Calculated properties

With r2SCAN meta-GGA, we obtain for Bi2Si2O7 (C2/m) a mean polar LO phonon energy of 59 meV.
With r2SCAN meta-GGA, we obtain for Sr2AlNbO6 (Fm-3m) a mean polar LO phonon energy of 77 meV.
Calculations on wurtzite ZnTe with r²SCAN+rVV10 and r²SCAN yield a mean polar LO phonon energy of 26 meV.
Calculations on Na2S5 (Pnma) with r2SCAN meta-GGA yield a mean polar LO phonon energy of 24 meV.
Calculations on SrTeSe2 (Pm) with r²SCAN+rVV10 and r²SCAN yield a mean polar LO phonon energy of 17 meV.
Calculations on Pb2O3 (R-3) with r2SCAN meta-GGA yield a mean polar LO phonon energy of 52 meV.
Calculations on Ba2Ag2AsP (P-6m2) with r²SCAN+rVV10 and r²SCAN yield a mean polar LO phonon energy of 22 meV.
Calculations on LiAsSe2 (Cc) with r2SCAN meta-GGA yield a mean polar LO phonon energy of 30 meV.
With r²SCAN+rVV10 and r²SCAN, we obtain for ordered SiTe1.5S0.5 (Cm) a mean polar LO phonon energy of 45 meV.
With r2SCAN meta-GGA, we obtain for CaGa2S4 (Fddd) a mean polar LO phonon energy of 36 meV.
Calculations on Mg2ZnMoN4 (I-42m) with r2SCAN meta-GGA yield a mean polar LO phonon energy of 77 meV.
With r2SCAN meta-GGA, we obtain for Ba3SrCa2W2O12 (P1) a mean polar LO phonon energy of 61 meV.
With r²SCAN+rVV10 and r²SCAN, we obtain for CaGeSe2 (Pm) a mean polar LO phonon energy of 22 meV.
Calculations on SrAg2SiS4 (I222) with r2SCAN meta-GGA yield a mean polar LO phonon energy of 25 meV.
Calculations on Ga5P3Se2S (Pmm2) with r2SCAN meta-GGA yield a mean polar LO phonon energy of 34 meV.
With r2SCAN meta-GGA, we obtain for Ag5(AsO4)Se (P4/nmm) a mean polar LO phonon energy of 22 meV.
With r2SCAN meta-GGA, we obtain for BaCaGe (Pnma) a mean polar LO phonon energy of 17 meV.
With r²SCAN+rVV10 and r²SCAN, we obtain for CsPrCdTe3 (Cmcm) a mean polar LO phonon energy of 17 meV.
With r²SCAN+rVV10 and r²SCAN, we obtain for Cd2TeSe (R3m) a mean polar LO phonon energy of 23 meV.
With r²SCAN+rVV10 and r²SCAN, we obtain for cubic antiperovskite Sr3BiN a mean polar LO phonon energy of 31 meV.
Calculations on La3NTe3 (C2/m) with r²SCAN+rVV10 and r²SCAN yield a mean polar LO phonon energy of 23 meV.
Calculations on cubic Cs2AgBiCl6 with r²SCAN+rVV10 and r²SCAN yield a mean polar LO phonon energy of 21 meV.
With r²SCAN+rVV10 and r²SCAN, we obtain for RbTbSe2 (R-3m) a mean polar LO phonon energy of 24 meV.
Calculations on Ag2GeTeO6 (R3) with r2SCAN meta-GGA yield a mean polar LO phonon energy of 48 meV.
With r²SCAN+rVV10 and r²SCAN, we obtain for Bi2S3 (C2/m) a mean polar LO phonon energy of 28 meV.
With r²SCAN+rVV10 and r²SCAN, we obtain for Sr2MgSb2 (Cmc2_1) a mean polar LO phonon energy of 21 meV.
Calculations on spinel Y2CdS4 (Fd-3m) with r²SCAN+rVV10 and r²SCAN yield a mean polar LO phonon energy of 37 meV.
With r²SCAN+rVV10 and r²SCAN, we obtain for Ba2BiInSe5 (Cmc2_1) a mean polar LO phonon energy of 18 meV.
With r2SCAN meta-GGA, we obtain for ordered ZnSe0.875S0.125 (F-43m) a mean polar LO phonon energy of 32 meV.
With r2SCAN meta-GGA, we obtain for hexagonal Pm2O3 a mean polar LO phonon energy of 63 meV.
Calculations on half-Heusler ScNiSb with r2SCAN meta-GGA yield a mean polar LO phonon energy of 31 meV.
Calculations on AgAlTe2 (Pmn2_1) with r²SCAN+rVV10 and r²SCAN yield a mean polar LO phonon energy of 29 meV.